CoSi2 (Fm-3m), F trapped at a vacancy of Si, F next to 1 Si and 2 Co
functional: PBEsol on rescaled r2SCAN geometries
remark: not checked against measurements
binding energy of interstitial F to the vacancy (positive if they attract, without zero-point energy): 1.17 eV
binding energy of interstitial F to the vacancy (positive if they attract, with zero-point energy from r2SCAN): 1.15 eV

dimolybdenum carbide (Pbcn, orthorhombic), fluorine trapped by the carbon vacancy, F adjacent to 4 Mo and 2 C
functional: r2SCAN+rVV10 on rescaled r2SCAN geometries
remark: not checked against measurements
binding energy of interstitial F to the vacancy (positive if they attract, without zero-point energy): 0.73 eV
binding energy of interstitial F to the vacancy (positive if they attract, with zero-point energy from r2SCAN): 0.69 eV